Calculations on antipolar o-ZrO2 (Pbca) with 12.5% of cation sites occupied by Gd and 12.5% by Ta (0 GPa, Zr24Gd4Ta4O64 quasirandom supercell, single configuration) with r²SCAN+rVV10 yield an O effective coordination number of 3.3 and an average bond length lav of O of 2.142 Å. Calculations on a surface Zn atom (bonded to 3 O, and to N of the adsorbate; 1.6 Å below the adsorbate-free surface's top heavy atom) beside intact adsorbed Sn(NMe2)4 on bare amorphous InGaZnO4 substrate (coverage = 0.86/nm2) with r²SCAN ΔSCF on r²SCAN+rVV10 geometries (remark: its lab check passed, but had no case like this; one small patch, and a learned potential made the glass) yield an EB(Zn 2p3/2) − EB(substrate Zn 2p3/2) of 0.32 eV, an initial-state term of ΔEB(Zn 2p3/2) relative to the substrate line of 0.44 eV and a ΔBE_final(Zn 2p3/2) vs. substrate peak of -0.12 eV.